Simulation summary

- second saddle point on the aqueous OH⁻ cleavage path of the Ge-Ge bond of GeH2(GeH3)-GeH3 (cluster model of germanium), 6 further explicit waters, etchant at 1 mol/L, direct path with no adduct; at this point: H transfer: ωB97M-V/SMD//B3LYP-D4 partial charge on the central Ge from IAO population analysis 0.67 e, leaving Ge atom charge (IAO) -0.02 e
- fourth transition state in the aqueous oxidation of the Ge-Si bond of GeH3-SiH3 (a cluster model of SiGe) by H2O2 with F⁻, 3 further explicit waters, etchant at 1 mol/L, its parts already together, multistep oxidation; at this point: Ge-O forms and O-O breaks: ωB97M-V/SMD//B3LYP-D4 partial charge on the central Ge from IAO population analysis -0.30 e, leaving Si atom charge (IAO) 1.07 e, Wiberg bond order (WBO) of the forming germanium–oxygen bond 0.19
- the second transition state in the aqueous cleavage of the Ge-Ge bond of GeH2(GeH3)-GeH3 (a cluster model of germanium) by water, 2 further explicit waters, in pure water, direct path with no adduct; at this point: 2 H transfers: ωB97M-V/SMD//B3LYP-D4 partial charge on the central Ge from IAO population analysis 0.69 e, leaving Ge atom charge (IAO) -0.34 e
- the fourth transition state in the aqueous oxidation of the Ge-Si bond of Ge(OH)3-SiH3 (a cluster model of SiGe) by H2O2 with HF, 3 further explicit waters, etchant at 1 mol/L, its parts already together, multistep oxidation; at this point: Ge-O forms, O-O breaks and 2 H transfers: ωB97M-V/SMD//B3LYP-D4 partial charge on the central Ge from IAO population analysis 0.96 e, leaving Si atom charge (IAO) 1.09 e, Wiberg bond order (WBO) of the forming germanium–oxygen bond 0.34